First-principles data

| Crystal | Symmetry | Case | Functional | Remark | Result |
|---|---|---|---|---|---|
| beta-Ga2O3 | C2/m | Tc on Ga's site, on the Ga site with 6 O neighbours at a mean 2.00 Å, net spin 3 μB at charge +1 and 2 μB at charge 0 | HISS | the host also self-traps holes; such values missed their lab check | emission FWHM at 0 K for hole capture in charge state 0 0.56 eV |
| β-Si3N4 | P63/m | Nb on Si's site, net spin 0 μB at charge -3 and 1 μB at charge -4, in a metastable form at charge -3 | r2SCAN meta-GGA | one charge is never the lowest (negative U); an unsure charge correction; such values missed their lab check | emission FWHM at 0 K for hole capture in charge state -4 0.52 eV |
| sapphire (Al2O3) | - | Sb-on-Al substitution, net spin 0 μB at charge 0 and 1 μB at charge -1 | HISS | such values missed their lab check | emission FWHM at 0 K for hole capture in charge state -1 0.62 eV |
| wurtzite GaN | P63mc | Ga vacancy next to a Sn-on-Ga substitution, net spin 1 μB at charge -1 and 0 μB at charge -2 | HSE06 hybrid DFT | such values missed their lab check | FWHM at 0 K of the luminescence from electron capture by a centre of charge -1 0.43 eV |
| diamond cubic Si | - | Al-vacancy complex, net spin 2 μB at charge -1 and 1 μB at charge -2 | DD-r2SCAN | the spin is unsure; it has rearranged away from the named sites; such values missed their lab check | emission FWHM at 0 K for hole capture in charge state -2 0.05 eV |
| baddeleyite-type HfO2 | - | N at an interstitial site next to H at an interstitial site, net spin 1 μB at charge -1 and 0 μB at charge -2, in a metastable form at charge -2 | DD-r2SCAN | one charge is never the lowest (negative U); the same atoms are lower as another defect; the host also self-traps holes; such values missed their lab check | emission FWHM at 0 K for hole capture in charge state -2 0.55 eV |
| low quartz (SiO2) | - | Fe-on-Si substitution, net spin 4 μB at charge 0 and 5 μB at charge -1, in a metastable form at charge -1 | r2SCAN meta-GGA | such values missed their lab check | FWHM at 0 K of the luminescence from electron capture by a centre of charge 0 0.63 eV; emission FWHM at 0 K for hole capture in charge state -1 0.57 eV |
| 4H-SiC | - | Si self-interstitial, net spin 0 μB at charge +4 and 1 μB at charge +3, in a metastable form at charge +3 | DD-r2SCAN | one charge is never the lowest (negative U); an unsure charge correction; such values missed their lab check | FWHM at 0 K of the luminescence from electron capture by a centre of charge +4 0.32 eV; emission FWHM at 0 K for hole capture in charge state +3 0.47 eV |
| diamond-cubic Ge | Fd-3m | H at an interstitial site next to Sn on a lattice site, net spin 0 μB at charge +1 and 1 μB at charge 0, in a metastable form at charge +1 | HISS | one charge is never the lowest (negative U); the pair isn't bound at some charges; one charge would lose its carrier to a band; such values missed their lab check | FWHM at 0 K of the luminescence from electron capture by a centre of charge +1 0.10 eV |
| C | Fd-3m | Be on C's site, net spin 2 μB at charge 0 and 1 μB at charge -1 | DD-r2SCAN | the spin is unsure; such values missed their lab check | emission FWHM at 0 K for hole capture in charge state -1 0.40 eV |
| ordered Hf0.5Zr0.5O2 | Pc | Pt-on-Hf substitution, net spin 1 μB at charge -1 and 0 μB at charge -2, in a metastable form at charge -1 | HISS | the host also self-traps holes; such values missed their lab check | emission FWHM at 0 K for hole capture in charge state -2 0.50 eV |
| monoclinic ZrO2 | P21/c | Mo-on-Zr substitution, net spin 1 μB at charge +1 and 2 μB at charge 0 | HSE06 hybrid DFT | such values missed their lab check | FWHM at 0 K of the luminescence from electron capture by a centre of charge +1 0.59 eV |
| sinoite (Si2N2O) | - | Si vacancy, net spin 1 μB at charge -1 and 0 μB at charge -2, in a metastable form at charge -2 | HSE06 hybrid DFT | one charge is never the lowest (negative U); such values missed their lab check | FWHM at 0 K of the luminescence from electron capture by a centre of charge -1 0.72 eV |
| InGaZnO4 | P2/m | Li on Zn's site next to a vacancy of In, with its cations ordered, on the In site with 6 O neighbours at a mean 2.19 Å, net spin 2 μB at charge 0 and 1 μB at charge -1 | DD-r2SCAN | the same atoms are lower as another defect; such values missed their lab check | FWHM at 0 K of the luminescence from electron capture by a centre of charge 0 0.52 eV |
| wurtzite AlN | P63mc | interstitial C, net spin 1 μB at charge -1 and 0 μB at charge -2, in a metastable form at charge -2 | HSE06 hybrid DFT | such values missed their lab check | emission FWHM at 0 K for hole capture in charge state -2 0.56 eV |